First-principles data

compound & case & functional & remark & result \\
\hline
amorphous In-Zn mixed oxide with a molar In-to-Zn ratio of 1:2 & O atom (bonded to 1 In and 3 Zn; 3.12 Å from the defect) at an O vacancy holding two H (charge 0; as two H on metals; the missing O was bonded to 2 In and 1 Zn; nearest metals Zn at 1.8 Å, In at 1.9 Å, In at 2.4 Å, In at 3.1 Å and Zn at 3.6 Å) & LAK on r2SCAN geometries & such values missed their lab check; a learned potential made the glass & oxygen-17 quadrupolar coupling C_Q -2.11 MHz \\
amorphous In-Zn oxide (In:Zn = 2:1) & O atom (bonded to 4 In; 2.58 Å from the defect) at an O vacancy holding two H (charge 0; as two H on metals; the missing O was bonded to 4 In; nearest metals In at 1.9 Å, In at 2.1 Å, In at 2.4 Å, In at 2.6 Å and In at 3.4 Å) & HSE06 on r2SCAN geometries & such values missed their lab check; a learned potential made the glass & oxygen-17 quadrupolar coupling C_Q 1.92 MHz \\
amorphous In-Zn oxide (In:Zn = 1:1) & O atom (bonded to 1 In and 2 Zn; 2.74 Å from the defect) at interstitial H (charge +1; as a hydroxyl; nearest metals In at 2.4 Å, Zn at 2.4 Å, In at 2.7 Å, Zn at 2.7 Å and In at 2.7 Å) & LAK on r2SCAN geometries & such values missed their lab check; a learned potential made the glass & oxygen-17 quadrupolar coupling C_Q 2.03 MHz \\
In-Ga-Zn oxide (amorphous, 1:3:6 metal atomic ratio) & O atom (bonded to 1 In and 3 Zn; 3.41 Å from the defect) at interstitial H (charge +1; as a hydroxyl; nearest metals Zn at 2.4 Å, Zn at 2.4 Å, Zn at 2.5 Å, In at 2.8 Å and Ga at 2.8 Å) & HSE06 on r2SCAN geometries & such values missed their lab check; a learned potential made the glass; includes a lasting rearrangement of the glass & oxygen-17 quadrupolar coupling C_Q -3.64 MHz \\
In-Ga-Zn oxide (amorphous, 4:1:1 metal atomic ratio) & O atom (bonded to 2 Ga and 1 Zn; to 2 Ga and 2 Zn without the defect; 2.63 Å from the defect) at an O vacancy (charge +2; the missing O was bonded to 2 In and 1 Ga; nearest metals In at 2.0 Å, Ga at 2.1 Å, In at 2.7 Å, Zn at 3.1 Å and Ga at 3.1 Å) & HSE06 on r2SCAN geometries & such values missed their lab check; a learned potential made the glass & oxygen-17 quadrupolar coupling C_Q -5.29 MHz \\
In-Ga-Zn oxide (amorphous, 3:2:1 metal atomic ratio) & O atom (bonded to 1 In and 2 Ga at 1.84 to 2.15 Å), pristine, quenched model 8 & LAK on r2SCAN geometries & such values missed their lab check; a learned potential made the glass & oxygen-17 quadrupolar coupling C_Q 5.08 MHz \\
In-Ga-Zn oxide (amorphous, 1:1:4 metal atomic ratio) & O atom (bonded to 1 In and 3 Zn at 1.91 to 2.25 Å), pristine, quenched model 5 & r2SCAN with semicore states & such values missed their lab check; a learned potential made the glass & oxygen-17 quadrupolar coupling C_Q 3.72 MHz \\
amorphous In-Ga oxide (In:Ga = 1:2) & O atom (bonded to 3 Ga; 3.70 Å from the defect) at interstitial H (charge +1; as a hydroxyl; nearest metals Ga at 2.5 Å, Ga at 2.7 Å, Ga at 2.7 Å, In at 2.7 Å and Ga at 3.3 Å) & HSE06 on r2SCAN geometries & such values missed their lab check; a learned potential made the glass & oxygen-17 quadrupolar coupling C_Q 5.45 MHz \\
a-InGaZnO$_4$ & O atom (bonded to 2 In and 1 Ga; 3.75 Å from the defect) at an O vacancy holding one H (charge -1; as H on metal; the missing O was bonded to 3 In; nearest metals In at 1.7 Å, In at 1.8 Å, In at 2.2 Å, Zn at 3.1 Å and In at 3.2 Å) & DFT-r2SCAN & such values missed their lab check; a learned potential made the glass; it may ionize in a larger cell; metals trap two of the electrons, and in HSE06 such forms are almost never as stable as charge +1 & oxygen-17 quadrupolar coupling C_Q 5.87 MHz; quadrupolar asymmetry parameter η$_Q$ 0.66 \\
amorphous In-Ga mixed oxide with a molar In-to-Ga ratio of 1:5 & O atom (bonded to 3 Ga; 3.03 Å from the defect) at an O vacancy with one H 2.2 Å away (charge -1; as H on metal; the missing O was bonded to 3 Ga; the metals nearest to the vacant site are Ga at 1.5 Å, Ga at 1.6 Å, Ga at 2.2 Å, In at 3.2 Å and Ga at 3.4 Å) & LAK on r2SCAN geometries & such values missed their lab check; a learned potential made the glass; metals trap two of the electrons, and in HSE06 such forms are almost never as stable as charge +1 & oxygen-17 quadrupolar coupling C_Q 4.51 MHz \\
amorphous Ga-Zn oxide (Ga:Zn = 5:1) & O atom (bonded to 3 Ga at 1.82 to 1.92 Å) (the higher in coupling of 2 such), defect-free, quenched sample 4 & LAK on r2SCAN geometries & such values missed their lab check; a learned potential made the glass & oxygen-17 quadrupolar coupling C_Q 5.37 MHz \\
amorphous In-Ga mixed oxide with a molar In-to-Ga ratio of 2:1 & O atom (bonded to 4 In; to 4 In and 1 Ga without the defect; 2.70 Å from the defect) at an O vacancy holding one H (charge +1; as H on metal; the missing O was bonded to 1 In and 2 Ga; nearest metals Ga at 1.9 Å, Ga at 2.5 Å, In at 2.6 Å, In at 2.9 Å and Ga at 3.6 Å) & HSE06 on r2SCAN geometries & such values missed their lab check; a learned potential made the glass & oxygen-17 quadrupolar coupling C_Q 2.37 MHz \\
a-In$_2$O$_3$ & O atom (bonded to 3 In; 3.96 Å from the defect) at interstitial H (charge -1; as H on metal; nearest metals In at 1.9 Å, In at 2.0 Å, In at 2.9 Å, In at 3.3 Å and In at 3.4 Å) & HSE06 on r2SCAN geometries & such values missed their lab check; a learned potential made the glass; the structure isn't a minimum in HSE06; usually not the lowest form at this charge & oxygen-17 quadrupolar coupling C_Q 4.44 MHz \\
In-Ga-Zn oxide (amorphous, 1:2:1 metal atomic ratio) & O atom (bonded to 1 In, 1 Ga and 1 Zn; 3.73 Å from the defect) at interstitial H (charge +1; as a hydroxyl; nearest metals Ga at 2.3 Å, In at 2.6 Å, Ga at 2.8 Å, Ga at 2.8 Å and Ga at 2.9 Å) & LAK on r2SCAN geometries & such values missed their lab check; a learned potential made the glass & oxygen-17 quadrupolar coupling C_Q 4.96 MHz \\
amorphous In-Ga-Zn oxide (In:Ga:Zn = 1:4:1) & O atom (bonded to 2 Ga and 2 Zn; 2.97 Å from the defect) at interstitial H (charge +1; as a hydroxyl; nearest metals Ga at 2.3 Å, Ga at 2.4 Å, Zn at 2.5 Å, Zn at 2.6 Å and Ga at 3.1 Å) & LAK on r2SCAN geometries & such values missed their lab check; a learned potential made the glass & oxygen-17 quadrupolar coupling C_Q 4.13 MHz \\
In-Ga-Zn oxide (amorphous, 10:1:1 metal atomic ratio) & O atom (bonded to 3 In and 1 Ga; 2.94 Å from the defect) at an O vacancy holding two H (charge 0; as two H on metals; the missing O was bonded to 3 In and 1 Ga; nearest metals Ga at 1.8 Å, In at 2.3 Å, In at 2.4 Å, In at 2.5 Å and In at 3.6 Å) & LAK on r2SCAN geometries & such values missed their lab check; a learned potential made the glass; includes a lasting rearrangement of the glass & oxygen-17 quadrupolar coupling C_Q -2.45 MHz \\
In-Ga-Zn oxide (amorphous, 2:1:3 metal atomic ratio) & O atom (bonded to 1 In and 3 Zn; 3.87 Å from the defect) at interstitial H (charge -1; as a hydroxyl; nearest metals Zn at 2.2 Å, In at 2.4 Å, In at 2.6 Å, Zn at 2.7 Å and Zn at 2.8 Å) & LAK on r2SCAN geometries & such values missed their lab check; a learned potential made the glass; it may ionize in a larger cell; metals trap two of the electrons, and in HSE06 such forms are almost never as stable as charge +1; the sign means little, as η is near 1 & oxygen-17 quadrupolar coupling C_Q 1.55 MHz \\
In-Ga-Zn oxide (amorphous, 5:1:6 metal atomic ratio) & O atom (bonded to 2 In and 2 Zn; 3.39 Å from the defect) at an O vacancy (charge 0; the missing O was bonded to 1 In and 2 Zn; nearest metals In at 1.3 Å, Zn at 1.7 Å, Zn at 2.7 Å, Zn at 2.8 Å and Zn at 3.2 Å) & LAK on r2SCAN geometries & such values missed their lab check; a learned potential made the glass; includes a lasting rearrangement of the glass & oxygen-17 quadrupolar coupling C_Q -2.68 MHz \\
amorphous In-Ga-Zn oxide (In:Ga:Zn = 2:1:1) & O atom (bonded to 3 In and 1 Ga; 2.92 Å from the defect) at an O vacancy with one H 2.1 Å away (charge -1; as H on metal; the missing O was bonded to 2 In and 1 Ga; the metals nearest to the vacant site are Ga at 1.5 Å, In at 1.7 Å, In at 2.3 Å, Ga at 3.8 Å and In at 3.9 Å) & LAK on r2SCAN geometries & such values missed their lab check; a learned potential made the glass; metals trap two of the electrons, and in HSE06 such forms are almost never as stable as charge +1 & oxygen-17 quadrupolar coupling C_Q 1.44 MHz \\
amorphous Ga-Zn mixed oxide with a molar Ga-to-Zn ratio of 1:2 & O atom (bonded to 4 Zn; 3.07 Å from the defect) at an O vacancy holding two H (charge 0; as two H on metals; the missing O was bonded to 4 Zn; nearest metals Zn at 1.6 Å, Zn at 1.8 Å, Zn at 2.3 Å, Zn at 2.6 Å and Zn at 3.4 Å) & DFT-r2SCAN & such values missed their lab check; a learned potential made the glass; the sign means little, as η is near 1 & oxygen-17 quadrupolar coupling C_Q -1.66 MHz; quadrupolar asymmetry parameter η$_Q$ 0.92 \\
In-Ga-Zn oxide (amorphous, 3:1:1 metal atomic ratio) & O atom (bonded to 3 In and 1 Zn; 2.73 Å from the defect) at interstitial H (charge -1; as H on metal; nearest metals In at 1.8 Å, In at 2.3 Å, In at 2.7 Å, In at 3.0 Å and Ga at 3.2 Å) & HSE06 on r2SCAN geometries & such values missed their lab check; a learned potential made the glass; usually not the lowest form at this charge & oxygen-17 quadrupolar coupling C_Q 3.06 MHz \\
amorphous Ga-Zn oxide (Ga:Zn = 1:1) & O atom (bonded to 1 Ga and 3 Zn at 1.91 to 2.08 Å), defect-free, quenched sample 7 & r2SCAN with semicore states & such values missed their lab check; a learned potential made the glass & oxygen-17 quadrupolar coupling C_Q 1.66 MHz \\
amorphous In-Zn mixed oxide with a molar In-to-Zn ratio of 1:5 & O atom (neighbours Zn at 1.87 Å (which has 4 O), Zn at 1.89 Å (4 O), In at 2.02 Å (6 O); 2.35 Å from the defect) at an O vacancy holding two H (charge 0; as two H on metals; the missing O was bonded to 2 In and 2 Zn; nearest metals Zn at 2.1 Å, Zn at 2.1 Å, In at 2.2 Å, In at 2.8 Å and Zn at 3.2 Å) & HSE06 on r2SCAN geometries & such values missed their lab check; a learned potential made the glass & oxygen-17 quadrupolar coupling C_Q 4.71 MHz; quadrupolar asymmetry parameter η$_Q$ 0.53 \\
amorphous Ga-Zn mixed oxide with a molar Ga-to-Zn ratio of 2:1 & O atom (bonded to 2 Ga and 1 Zn; 3.53 Å from the defect) at interstitial H (charge +1; as a hydroxyl; nearest metals Zn at 2.3 Å, Ga at 2.4 Å, Zn at 2.5 Å, Ga at 2.7 Å and Ga at 3.2 Å) & LAK on r2SCAN geometries & such values missed their lab check; a learned potential made the glass; includes a lasting rearrangement of the glass & oxygen-17 quadrupolar coupling C_Q 4.00 MHz \\